DFT results

r²SCAN predicts that YPt2Au (I-4m2) has a computed band-gap energy (incl. SOC) of 0.00 eV.
r²SCAN+rVV10 predicts that rhombohedral CaScTe₂ (R3̄m) has a computed band-gap energy (incl. SOC) of 0.00 eV.
r²SCAN predicts that Au7Al5 (C2/m) has a computed band-gap energy (incl. SOC) of 0.00 eV.
HSE gives Ca3Ag3SbAs2 (P-62m) a computed band-gap energy (incl. SOC) of 0.06 eV.